{"compound": "CH3CHO adsorbed on Al/Co-terminated CoAl(110)", "method": "detailed balance with unit sticking on r2SCAN+rVV10//rev-vdW-DF2", "remark": "the same calculation in rev-vdW-DF2 missed its lab check on binding energies; the slab's lower magnetic state isn't used", "desorption rate constant at 200 °C, log10(k/s⁻¹)": -1.6, "desorption rate constant at 300 °C, log10(k/s⁻¹)": 1.9, "desorption rate constant at 400 °C, log10(k/s⁻¹)": 4.2}
{"compound": "first transition state in the aqueous oxidation of the Si-Si bond of SiF2-Si on an edge of a ten-atom cage cut from silicon and capped with H, as on a (100) face (a cluster model of silicon) by peracetic acid", "system": "3 further explicit waters, etchant at 1 mol/L, multistep oxidation; at this point: Si-O forms and H transfer", "method": "B3LYP-D4/C-PCM", "interatomic distance r(Si-Si) for the bond to the departing group [Å]": 2.346, "imaginary frequency (absolute value) [cm-1]": 400, "length of the forming Si–O bond [Å]": 2.242, "forming bond–leaving group bond angle [degrees]": 88}
{"compound": "amorphous In-Ga-Zn oxide (In:Ga:Zn = 2:1:3)", "system": "Zn atom (bonded to 4 O; 3.91 Å from the defect) at interstitial H (charge -1; as a hydroxyl; nearest metals Ga at 2.4 Å, Zn at 2.5 Å, Zn at 2.5 Å, In at 2.5 Å and Zn at 2.6 Å)", "method": "r²SCAN", "remark": "not checked against measurements; a learned potential made the glass; it may ionize in a larger cell; metals trap two of the electrons, and in HSE06 such forms are almost never as stable as charge +1; includes a lasting rearrangement of the glass; without the cell's charged background, about 0.2 eV higher per unit of positive charge; with the core hole its sign may differ", "Zn 1s binding energy shift without final-state effects, relative to the Zn average in the defect-free film [eV]": -0.12, "Zn 1s binding energy shift in the initial-state approximation, relative to the same atom without the defect [eV]": -0.14}
{"compound": "zinc-blende AlP", "system": "point defect Ti_Al", "method": "HSE", "remark": "this method missed its lab check on levels", "PL FWHM (300 K, electron capture, initial charge +1) [eV]": 0.28}
{"compound": "gas-phase dissociative electron attachment e⁻ + BF3(NCMe) → BF3⁻ + MeCN", "system": "NCMe: acetonitrile", "method": "ωB97M-V//ωB97X-D3(BJ)", "remark": "not checked against measurements", "thermochemical threshold at 0 K [eV]": 0.89}
{"compound": "gas-phase ion-pair formation e⁻ + SiMe3(OPh) → SiMe3⁺ + OPh⁻ + e⁻", "method": "r2SCAN-D4//ωB97X-D3(BJ)", "remark": "not checked against measurements", "thermochemical threshold at 0 K [eV]": 8.17}
{"compound": "interstitial H at the asymmetric 70° grain boundary (10 -6 -4 1)/(8 -6 -2 -9) in hcp Ru", "system": "site ranked 36 of 112 from the most stable by a learned potential, 0.99 solute atoms per nm²", "method": "r2SCAN + Landauer transport", "remark": "this method missed its lab check on pure metals' clean boundaries", "additional specific resistance due to the solute [fΩ m²]": 0.006, "ASR (area-specific resistance) [fΩ m²]": 0.765, "electron reflection coefficient R (mean), (10 -6 -4 1) side incidence [%]": 51.8, "electron reflection coefficient R (mean), (8 -6 -2 -9) side incidence [%]": 57.6, "conductance per area from the Landauer formula [×10¹⁵ S/m²]": 0.7148}
{"compound": "w-CdS with a 180° domain wall on (21-30)", "system": "an IDB* with a kink every 2½ cells, whose step moves those kinks, at +3% biaxial strain across the polar axis", "method": "r2SCAN+rVV10", "remark": "not checked against measurements; small changes of the gap are unreliable", "computed band-gap energy (of a single domain, on the supercell's k-mesh) [eV]": 1.51, "computed band-gap energy (with the walls, on the supercell's k-mesh) [eV]": 1.51, "valence band maximum referenced to the monodomain VBM [eV]": 0.01, "ΔE_c relative to a single domain [eV]": 0.01}
{"compound": "reaction Si3H8* → SiH3SiHSiH3* + H* on Si-terminated CoSi2(111) precovered with 6.3 CH2CHCH2 per nm²", "system": "1.12 nm² cell", "method": "harmonic transition-state theory on r2SCAN+rVV10//rev-vdW-DF2", "remark": "the same calculation in rev-vdW-DF2 missed its lab check on clean surfaces' barriers; the surface itself rearranges; the search may have missed a lower arrangement of the layer; the barrier may be too low, as DFT didn't follow the whole path", "log10 k_fwd (s⁻¹) at 200 °C": -13.3, "log10 k_fwd (s⁻¹) at 300 °C": -9.1, "log10 k_fwd (s⁻¹) at 400 °C": -6.1, "log₁₀ of the reaction probability per gas-surface collision at 300 °C, without blocking by the layer": -21.8}
{"compound": "TiN(111), with a full layer of O in the places of the next N, and H on one O in three", "system": "reaction O-H* + SiMe3(NMe2) → O-SiMe3* + HNMe2 (first ligand exchange), 0.93 nm² cell", "method": "RPBE//r2SCAN+rVV10", "remark": "not checked against measurements", "adsorption energy before reaction, E(adsorbed) − E(separated) [eV]": 0.05, "energy of reaction between isolated reactants and isolated products [eV]": 0.00, "reaction energy ΔE, separated reactants → separated products, at the most favorable site found [eV]": -0.20, "E_rxn with the gaseous product still adsorbed, relative to the separated reactants [eV]": 0.19, "energy required to desorb the gaseous product [eV]": -0.19}
{"compound": "wurtzite GaN with Gd on 16.7% of the cation sites", "system": "(0001) film at +3% biaxial strain, one quasi-random Ga40Gd8N48 cell", "method": "DFT-LDA", "remark": "not checked against measurements", "kt2 (electromechanical coupling) [%]": 9.6}
{"compound": "the fourth transition state in the aqueous cleavage of the Si-Ge bond of SiH(GeH3)F-GeH3 (a cluster model of SiGe) by HF2⁻", "system": "3 further explicit waters, etchant at 1 mol/L, associative path; at this point: 2 H transfers", "method": "ωB97M-V/SMD//B3LYP-D4", "central Si atomic charge (IAO) [e]": 1.40, "net atomic charge of the leaving Ge from IAO population analysis [e]": -0.32}
{"compound": "Si(111) with a monolayer of H (one on each outermost Si atom)", "system": "etch step (*Si)3Si(NH2) + HCl(g) → (*Si)2SiCl(NH2) + *SiH (HCl breaking the Si-Si back bond), 1.15 nm² cell", "method": "transition-state theory on HSE06-D3(BJ)//r2SCAN+rVV10", "remark": "r2SCAN+rVV10 missed its lab check on barriers; a lower path may exist", "decadic logarithm of the barrier-crossing frequency per vacant site in s⁻¹ from the gas at 1 Torr and 25 °C": -20.9, "decadic logarithm of the barrier-crossing frequency per vacant site in s⁻¹ from the gas at 1 Torr and 250 °C": -10.9, "decadic logarithm of the barrier-crossing frequency per vacant site in s⁻¹ from the gas at 1 Torr and 600 °C": -5.5, "log₁₀ of the surface reaction rate constant k (s⁻¹) from the adsorbed state at 25 °C": -16.6, "log₁₀ of the surface reaction rate constant k (s⁻¹) from the adsorbed state at 250 °C": -4.1, "log₁₀ of the surface reaction rate constant k (s⁻¹) from the adsorbed state at 600 °C": 2.6}
{"compound": "the gas-phase dissociative electron attachment e⁻ + AlCl2(NHMe) → AlCl(NHMe)⁻ + Cl", "method": "CCSD(T)//ωB97X-D3(BJ)", "remark": "not checked against measurements", "thermochemical threshold at 0 K [eV]": 3.35}
{"compound": "the gas-phase dissociation SiHF2Br⁺ → SiHF2 + Br⁺", "method": "ωB97M-V//ωB97X-D3(BJ)", "remark": "not checked against measurements", "ΔE_diss(0 K) [eV]": 4.84}
{"compound": "amorphous HfO2 film surface with an areal OH density of 6.7/nm²", "system": "reaction O-H* + HfCp(NMe2)3 → O-Hf(C5H5)(NMe2)2* + HNMe2 (HfCp(NMe2)3 = (cyclopentadienyl)tris(dimethylamido)hafnium) at a full inhibitor layer of HCOOH (bound by HCOOH + OH* → CHO2* + H2O; 6.7 per nm²), less one molecule per cell,, 1.19 nm² cell", "method": "rev-vdW-DF2//r2SCAN+rVV10", "remark": "not checked against measurements; a lower path may exist; a surface atom is drawn up, over an unknown barrier; one patch of a glass that a learned potential made; other bonds change too; the top may be a constrained point on the way into the layer", "apparent barrier (transition state vs. separated reactants) [eV]": 1.24, "inhibitor-induced shift in transition-state energy (inhibited minus uninhibited surface, each at its best site) [eV]": 2.64}
{"compound": "w-InN", "system": "point defect Ta_In", "method": "r²SCAN", "shortest Ta–N bond length, q = +2 [Å]": 1.97, "off-center displacement of Ta (charge state +2) [Å]": 0.01}
{"compound": "F-terminated bixbyite In2O3(111) (10.1 F nm⁻²)", "method": "HSE06 ΔSCF on r2SCAN+rVV10 geometries", "remark": "its lab check passed, but had no case like this; one of several forms of this termination", "O 1s binding energy (interior line, about 5 Å deep, referenced to the vacuum level, calibrated to one measured line) [eV]": 536.12}
{"compound": "elementary step CNH* → CN* + H* at the Co/Si-terminated (100) surface of CoSi", "method": "r2SCAN+rVV10//rev-vdW-DF2", "remark": "the same calculation in rev-vdW-DF2 missed its lab check; the slab's lower magnetic state isn't used", "activation energy (E_a) relative to the adsorbed reactant state [eV]": 1.18}
{"compound": "gaseous Ni(C2H4)(CO)2", "system": "name: dicarbonyl(ethylene)nickel", "method": "ωB97X-D3(BJ)", "E_ZPE [eV]": 1.915}
{"compound": "gas-phase dissociative electron attachment e⁻ + BCl2(NMe3) → BCl2⁻ + NMe3", "method": "ωB97M-V//ωB97X-D3(BJ)", "remark": "not checked against measurements", "thermochemical threshold at 0 K [eV]": 0.00}
{"compound": "calcium- and silicon-codoped wurtzite GaN, with 4.17% and 4.17% of cation sites occupied, respectively", "system": "stress-free, one quasi-random Ga44Ca2Si2N48 cell", "method": "DFT-LDA", "remark": "the same calculation in r2SCAN+rVV10 missed its lab check", "ion-clamped dielectric constant perpendicular to c": 5.65, "extraordinary component of the high-frequency dielectric tensor, E ∥ c": 5.81}
{"compound": "Rb3Au7", "space_group": "Cmmm", "system": "r2SCAN structure, axes a < c < b", "method": "LAK + Boltzmann transport with a constant mean free path", "remark": "the same calculation in r2SCAN missed its lab check; so anisotropic that a polycrystal's value can lie far from the mean", "apparent carrier conc. n_Hall at 295 K (from magnitude of avg. R_H) [×10²² cm⁻³]": 5.69, "μ_H/λ at 295 K (mean free path λ in nm) [cm²/Vs]": 0.310}
{"compound": "aqueous equilibrium [Y(H2O)8]³⁺ + C2H4O7P2⁴⁻ ⇌ [Y(C2H5O7P2)(OH)(H2O)6]⁻ + H2O", "system": "ligand, in any protonation state: 1-hydroxyethane-1,1-diphosphonate", "method": "PBE0-D3(BJ)/SMD//B3LYP-D4 with 12 explicit outer waters", "remark": "the same calculation in ωB97M-V/SMD missed its lab check; the method's mean absolute error on like measurements is 2.2 log units", "binding constant expressed as log10 K at 25 °C": 16.7}
{"compound": "tetragonal (P42/nmc) Hf0.5Zr0.5O2 with Ba on 3.12% of the cation sites and compensating vacancies on 1.56% of the O sites", "system": "stress-free, one quasi-random Zr16Hf15BaO63 cell", "method": "r2SCAN+rVV10", "remark": "the tetragonal cell is distorted, and is tetragonal only on average", "volume per cation [Å^3]": 33.64}
{"compound": "single Sr atom on freestanding h-BN monolayer with a 21.8° tilt grain boundary of pentagon-heptagon (5-7) pairs containing B-B bonds", "method": "rev-vdW-DF2 on r2SCAN+rVV10 geometries", "remark": "not checked against measurements; assumes that the spin changes freely", "energy barrier for penetration through the sheet from above, measured from the landing site [eV]": 6.51, "E_b(bottom→top) through the sheet, referenced to the landing site [eV]": 6.58}
{"compound": "Ru(acac)3/Co(0001) (bare surface)", "system": "coverage 0.68 per nm², intact", "method": "rev-vdW-DF2", "shortest adsorbate–surface C–Co distance [Å]": 1.99}
{"compound": "gas-phase reaction AlCl3(NCMe) → AlCl3 + MeCN", "system": "NCMe: acetonitrile", "method": "a collision-limit estimate on PBE0-D3(BJ)", "remark": "not checked against measurements", "log10 of an upper bound on the high-pressure rate constant in s⁻¹ at 200 °C": 4.1, "log10 of an upper bound on the high-pressure rate constant in s⁻¹ at 300 °C": 6.4, "log10 of an upper bound on the high-pressure rate constant in s⁻¹ at 400 °C": 8.1}
{"compound": "hydroxylated α-Al2O3 substrate, (0001) face, bridging OH site density 15.3 nm⁻²", "system": "reaction O-SiMe2(NMe2)* + H2O → O-SiMe2(OH)* + HNMe2 (co-reactant's ligand exchange; following O-H* + SiMe2(NMe2)2 → O-SiMe2(NMe2)* + HNMe2; the grafted Si is bonded to one O of the surface), 1.37 nm² cell", "method": "transition-state theory on rev-vdW-DF2//r2SCAN+rVV10", "remark": "r2SCAN+rVV10 missed its lab check on barriers", "log10 of the number of barrier crossings per second per free site from the gas at 1 Torr, 100 °C": -12.7, "log10 of the number of barrier crossings per second per free site from the gas at 1 Torr, 200 °C": -9.7, "log10 of the number of barrier crossings per second per free site from the gas at 1 Torr, 300 °C": -7.8, "log10 of the number of barrier crossings per second per free site from the gas at 1 Torr, 400 °C": -6.4, "log10 k (s⁻¹) for barrier crossing from the adsorbed state, 100 °C": -10.1, "log10 k (s⁻¹) for barrier crossing from the adsorbed state, 200 °C": -5.5}
{"compound": "HF binding to [RuF(OH)(H2O)4]²⁺ in water (giving [RuF2(H2O)4]²⁺ + H2O)", "method": "ωB97M-V/SMD//B3LYP-D4 with 12 explicit outer waters", "remark": "not checked against measurements, and ωB97M-V/SMD's mean absolute error on binding constants is 1.8 log units; a structure keeps a stray imaginary mode", "decimal logarithm of the equilibrium constant K at 25 °C": -1.3, "standard Gibbs free energy change for the reaction at 25 °C [kJ/mol]": 7.2}
{"compound": "CH4 adsorbed on bare β-Si3N4(0001)", "system": "coverage 0.67 per nm², intact", "method": "rev-vdW-DF2//r2SCAN+rVV10", "remark": "not checked against measurements; the surface is metastable, as it has a lower form; at best metastable, as a reacted form is lower in r2SCAN+rVV10", "binding energy to the surface (negative if bound) [eV]": -0.29}
{"compound": "excess chlorine atom in a-Ti35Si22N43", "system": "in one cell, at the most stable site, with nearby atoms Si 2.29, Ti 2.65, Ti 2.82, Ti 2.87, Ti 3.01, Ti 3.35 Å away", "method": "r²SCAN", "remark": "a most stable site has a host atom moved to another place, and a lower one may have been missed; a learned potential made the glass", "chlorine vibrational wavenumber in the fixed host (lowest of three modes) [cm-1]": 162, "Cl vibrational frequency (host atoms fixed, middle of three modes) [cm-1]": 229, "frequency of the highest of three localized Cl vibrations with the host held fixed [cm-1]": 261}